Calculated properties

HSE06 on r2SCAN+rVV10 geometries run on wurtzite AlN with Zn on 12.5% of the cation sites and Mo on 4.17% of the cation sites, stress-free, one quasi-random Al40Zn6Mo2N48 cell, lowest unconstrained path found for polarization reversal in 48 formula units finished: calculated band gap (at the transition state) = 1.53 eV
HSE06 on r2SCAN+rVV10 geometries run on HfO2 with the monoclinic P21/c structure, Ca acceptors on 3.12% of the cation sublattice, O-site vacancies (1.56%) providing charge compensation, in-plane lattice fixed to the polar phase's (001) plane at +2% biaxial strain, most stable orientation of this phase, one Hf31CaO63 special quasirandom structure (remark: not checked against measurements) finished: calculated band gap (counting any defect levels) = 5.41 eV
HSE06 on r2SCAN+rVV10 geometries run on tetragonal (P42/nmc) Hf0.5Zr0.5O2 with Y on 6.25% of the cation sites and compensating vacancies on 1.56% of the O sites, clamped to the polar phase's (001) plane at -1% biaxial strain, in its own lowest orientation, one quasi-random Hf15Zr15Y2O63 cell (remark: not checked against measurements) finished: calculated band gap (counting any defect levels) = 5.78 eV
HSE06 on r2SCAN+rVV10 geometries run on wurtzite Al0.67Sc0.33N with La on 8.33% of the cation sites, (0001) film at -1% biaxial strain, one quasi-random Al28Sc16La4N48 cell, lowest unconstrained path found for polarization reversal in 48 formula units finished: calculated band gap (at the transition state) = 3.57 eV
r2SCAN+rVV10 run on 180° DW on (11-20) in wurtzite-type CdS, IDB in the armchair configuration (remark: not checked against measurements; small changes of the gap are unreliable) finished: calculated band gap (of a single domain, on the supercell's k-mesh) = 1.61 eV, calculated band gap (with the walls, on the supercell's k-mesh) = 1.63 eV, valence-band offset relative to a single domain = 0.01 eV, change in conduction band minimum from the single-domain value = 0.03 eV
HSE06 on r2SCAN+rVV10 geometries run on rock salt GaN with Dy on 25% of the cation sites, stress-free, one quasi-random Ga36Dy12N48 cell (remark: this method missed its lab check; 4f levels left out) finished: calculated band gap (counting any defect levels) = 2.60 eV
r2SCAN+rVV10 run on 180-degree domain wall lying in (010) in ferroelectric Pca21 ZrO2, +1% biaxial strain across the polar axis, wall with polar layers in register and the tetragonal pattern reversed (locally Pbca) (remark: not checked against measurements) finished: calculated band gap (of a single domain, on the supercell's k-mesh) = 4.40 eV, calculated band gap (with the walls, on the supercell's k-mesh) = 4.30 eV, valence-band offset relative to a single domain = -0.01 eV, change in conduction band minimum from the single-domain value = -0.12 eV
r2SCAN+rVV10 run on parallel bilayer of CdI2-type PbCl2 on InSe in AbbA CaB stacking, site letters run upward, cations lowercase and anions uppercase, layers constrained to equal in-plane lattice constants (remark: not checked against measurements) finished: calculated band gap = 1.71 eV